First-principles data

Q: What does GGA-PBE give for Na₂CoSnO₄ [C2/m] (remark: doubtful)?
A: The CBM effective mass is 0.87 m₀.

Task: estimate the r²SCAN result for rutile germanium dioxide.
Answer: CBM effective mass 0.26 m₀

Q: What does DFT-LDA give for AsScSeTe₂ [R3m]?
A: The CBM effective mass is 0.57 m₀.

Task: estimate the r²SCAN+rVV10 result for B₄N₃P [P6̄m2].
Answer: CBM effective mass 0.07 m₀

Q: What does GGA-PBE give for Sr₂HfPbO₆ [P4/mmm]?
A: The CBM effective mass is 0.18 m₀.

Task: estimate the PBE+U result for zinc oxide (+1% [11̄00] uniaxial strain).
Answer: CBM effective mass 0.21 m₀
In the lab, unstrained ZnO (wurtzite, P63mc) shows an electron mass of 0.27 m_e.

Task: estimate the LAK result for CaH12O6Br2 [P321].
Answer: CBM effective mass 0.41 m₀

Task: estimate the GGA-PBEsol result for Li4AlTaO6 [Amm2] (+1.5% biaxial strain in the (100) plane).
Answer: CBM effective mass 1.43 m₀

Q: What does WC give for InGaO₃ [C2/m]?
A: The CBM effective mass is 0.18 m₀.

Task: estimate the GGA-PBE result for NaScZr2O6 [I-42m] (remark: doubtful).
Answer: CBM effective mass 2.35 m₀

Q: What does WC give for Y₂ScAlN₄ [I4/mmm] (remark: doubtful)?
A: The CBM effective mass is 0.24 m₀.

Q: What does GGA-PBEsol give for Pb₂SSe [C2/m] (remark: doubtful)?
A: The CBM effective mass is 0.13 m₀.

Q: What does PBE+D3(BJ) give for CsSb2Se4 [P-1] (+2% biaxial strain in the (001) plane)?
A: The CBM effective mass is 0.67 m₀.

Task: estimate the DFT-LDA result for cadmium indium selenide [Fd3̄m] (fixed CdIn₂S₄ cell).
Answer: CBM effective mass 0.07 m₀
Experiment gives unstrained CdIn2Se4 (phase not stated) an electron mass of 0.15 m_e.

Task: estimate the revTPSS result for BaAl2HfO6 [I-42m].
Answer: CBM effective mass 1.65 m₀

Q: What does optB88-vdW give for NaH₂N [P4₂/ncm]?
A: The CBM effective mass is 0.38 m₀.